Pt4 S5 Se5 Zr1 (No. 8), two-dimensional crystal, 2 layers by r2SCAN+D3(BJ) -> cleaving energy 0.41 J m-2
Ba2CaS3 (Immm) by SCAN (remark: doubtful: it includes the strain energy of another functional's geometry) -> heat of formation -2.39 eV atom⁻¹